Computed values

a P vacancy near the interface of pseudomorphic In0.5Ga0.5As on InP(001), 2.3 Å into the InP from interface 1, at a site bonded to 4 In / HISS (remark: one site in one model; one charge is only metastable; the same calculation in HSE06 missed its lab check) / transition level above valence band of In0.5Ga0.5As (+3/+1) -0.05 eV / transition level above valence band of In0.5Ga0.5As (+2/+1) -0.24 eV / transition level above valence band of In0.5Ga0.5As (+1/0) 0.89 eV
(0001)-oriented wurtzite AlN between short-circuited titanium-terminated TiN(111) electrodes, 8 cation planes thick, rock-salt TiN strained to fit the film, abrupt single-domain model, with 1 N added for each outermost cation at its top interface, polarized away from the top interface / r2SCAN+rVV10 (remark: not checked against measurements; an electrode reconstructed; sensitive to spin in the reference capacitor) / shift of the top interface's electron barrier from the stoichiometric interface's 1.71 eV
isolated Ta(ads) on biaxially strained Al(111) (ε = −1.5%, compressive) / RPBE (remark: not checked against measurements) / hopping diffusion barrier in the easiest direction 0.098 eV
rhombohedral YOF (space group R-3m, no. 166), Nb_Y / HSE06 hybrid DFT / emission width at 300 K (hole capture at charge +1) 0.79 eV